Computed values

[PET-MAD-S 1.6 (machine-learned potential)] Nb₃W₂ in I4/mmm: Hill shear modulus = 47.32 GPa, isotropic Young's modulus in the Voigt–Reuss–Hill (VRH) scheme = 128.5 GPa, elastic constant C11 = 221.6 GPa, elastic constant C12 = 112.8 GPa, elastic constant C13 = 118.8 GPa, elastic constant C33 = 212.6 GPa
[DFT-PBEsol] Mn₃Ir in Pm-3m (remark: doubtful: the cell is unstable against strain in DFT): Hill shear modulus = 182.8 GPa, isotropic Young's modulus in the Voigt–Reuss–Hill (VRH) scheme = 459.3 GPa, elastic constant C11 = 474.6 GPa, elastic constant C12 = 234.1 GPa, elastic constant C44 = 242.0 GPa, ν (Hill average) = 0.256
[PET-OMat-S (machine-learned potential)] MnReB₈ in P2/m, on the lattice of MnFeB8: Hill shear modulus = 225.0 GPa, isotropic Young's modulus in the Voigt–Reuss–Hill (VRH) scheme = 560.0 GPa, ν (Hill average) = 0.244, polycrystalline longitudinal sound velocity = 9.378 km/s, polycrystalline shear wave velocity = 5.456 km/s, Debye temperature from elastic constants = 933.4 K
[SevenNet-0 (machine-learned potential)] UZnGa in P63/mmc: Hill shear modulus = 32.17 GPa, isotropic Young's modulus in the Voigt–Reuss–Hill (VRH) scheme = 86.18 GPa, elastic constant C11 = 129.9 GPa, elastic constant C12 = 83.80 GPa, elastic constant C13 = 62.93 GPa, elastic constant C33 = 127.6 GPa
[DFT (r2SCAN)] Mg₃In₂O₆ in R3m: Hill shear modulus = 51.40 GPa, isotropic Young's modulus in the Voigt–Reuss–Hill (VRH) scheme = 136.9 GPa, elastic constant C11 = 221.5 GPa, elastic constant C12 = 138.2 GPa, elastic constant C13 = 81.83 GPa
[SevenNet-0 (machine-learned potential)] Ba₂Y₂O₅ in P4/mmm: Hill shear modulus = 24.82 GPa, isotropic Young's modulus in the Voigt–Reuss–Hill (VRH) scheme = 68.44 GPa, elastic constant C11 = 140.4 GPa, elastic constant C12 = 134.4 GPa, elastic constant C13 = 56.36 GPa, elastic constant C33 = 112.6 GPa
[EAM (force field)] Fe₄Ni in I4/m: Hill shear modulus = 67.39 GPa, isotropic Young's modulus in the Voigt–Reuss–Hill (VRH) scheme = 177.6 GPa, elastic constant C11 = 257.1 GPa, elastic constant C12 = 90.06 GPa, elastic constant C13 = 141.4 GPa, elastic constant C33 = 200.7 GPa
[PET-MAD-S 1.6 (machine-learned potential)] Pb2GeHgTe4 in Cmmm: Hill shear modulus = 15.35 GPa, isotropic Young's modulus in the Voigt–Reuss–Hill (VRH) scheme = 40.82 GPa, ν (Hill average) = 0.329, polycrystalline longitudinal sound velocity = 2.779 km/s, polycrystalline shear wave velocity = 1.402 km/s, Debye temperature from elastic constants = 147.7 K
[MACE-MPA-0+D3(BJ) (machine-learned potential)] LiZrIrSi in F-43m: Hill shear modulus = 89.57 GPa, isotropic Young's modulus in the Voigt–Reuss–Hill (VRH) scheme = 238.3 GPa, elastic constant C11 = 313.8 GPa, elastic constant C12 = 194.5 GPa, elastic constant C44 = 117.7 GPa, ν (Hill average) = 0.330
[SevenNet-0 (machine-learned potential)] MoCu3S4 in Imm2: Hill shear modulus = 12.98 GPa, isotropic Young's modulus in the Voigt–Reuss–Hill (VRH) scheme = 34.28 GPa, ω_max(Γ) of the simulation cell = 422.1 cm-1, energy relative to the P-43m ordering = 165.9 meV per atom, ν (Hill average) = 0.321, polycrystalline longitudinal sound velocity = 3.366 km/s
[MACE-MPA-0 (machine-learned potential)] Ni3Cu in Pmmn: Hill shear modulus = 70.84 GPa, isotropic Young's modulus in the Voigt–Reuss–Hill (VRH) scheme = 185.7 GPa, ν (Hill average) = 0.311, polycrystalline longitudinal sound velocity = 5.384 km/s, polycrystalline shear wave velocity = 2.821 km/s, Debye temperature from elastic constants = 420.2 K
[SevenNet-0 (machine-learned potential)] Mg₂In₃GaO₈ in R-3m: Hill shear modulus = 53.35 GPa, isotropic Young's modulus in the Voigt–Reuss–Hill (VRH) scheme = 141.5 GPa, elastic constant C11 = 215.8 GPa, elastic constant C12 = 102.3 GPa, elastic constant C13 = 90.12 GPa, elastic constant C33 = 222.0 GPa